Computed values

compound, space group, functional, result
CdLi2Sb, F-43m, r2SCAN meta-GGA, theoretical E_gap 0.00 eV
Sr4SiI4, C2/m, r2SCAN+rVV10, theoretical E_gap 0.64 eV
Pb2SnF6, Pcc2, r2SCAN+rVV10, enthalpy of formation -2.55 eV atom⁻¹
Na20Sr6P3, P-3, r2SCAN meta-GGA, theoretical E_gap 0.00 eV
orthorhombic ZnSiN2, Pna21, HSE06 hybrid DFT, theoretical smallest valence-to-conduction band separation at the same k-point 5.16 eV
LaCs3OBr4, Cmmm, r2SCAN meta-GGA, theoretical smallest valence-to-conduction band separation at the same k-point 1.16 eV
HgSCN, Pnnm, r2SCAN meta-GGA, high-frequency dielectric constant ε_∞ 4.27; lowest optical phonon frequency at Γ -23 1/cm; wavenumber of the highest vibrational mode at the Brillouin zone center with TO–LO splitting 2132 1/cm
FeZrP, Pnma, r2SCAN meta-GGA, current spin polarisation (positive for majority spin) 0.0 %; smallest principal plasma frequency 1.78 eV; maximum plasma frequency over all directions 2.06 eV; product of bulk resistivity and electron mean free path 31.9 10⁻¹⁶ Ω m²; ρλ figure of merit along the optimum axis 29.4 10⁻¹⁶ Ω m²; ρλ along the worst axis 37.5 10⁻¹⁶ Ω m²
Zr2SiAs3, P-4m2, r2SCAN meta-GGA, volume 18.6 Å³/atom
Ge5Te4Se, R3m, r2SCAN+D4, electron DOS mass 0.89 m0; minimum interband spacing to the next-higher band over near-edge electron states 0.23 eV; effective electron mass m_n* in the direction of lowest mass 0.11 m0; largest principal value of the conduction-band effective mass tensor 0.34 m0; interband spacing to the next-higher band at the electron band edge 0.42 eV; density of states effective mass of holes m_dh 2.46 m0
AlBe3MgLi, R3m, "phonons alone in r2SCAN, at 300 K", r2SCAN electron mean free path at room temperature 24.3 nm
mercury difluoride (HgF2), P-62m, HSE06 hybrid DFT, theoretical smallest valence-to-conduction band separation at the same k-point 2.80 eV
GaRuY4, P21/m, r2SCAN meta-GGA, theoretical density 5.81 g/cm³; energy relative to the most stable decomposition products 75 meV per atom; atomization energy per atom 4.65 eV atom⁻¹; total density of states (TDOS) at E_F 0.69 per eV per atom
ZrBa3O5, Pmm2, r2SCAN meta-GGA, theoretical density 5.92 g/cm³; atomization energy per atom 6.12 eV atom⁻¹
Rh2NiYSi2, Imma, r2SCAN+rVV10, energy width of the hyperbolic regime 0.00 eV; C* 6; perceptual lightness L* 75; CIE a* 2; CIELAB b* 6; lowest plasma energy ħω_p over all polarisations 2.81 eV
ZrCdCs2Se4, Fddd, HSE06 hybrid DFT, theoretical E_gap 3.30 eV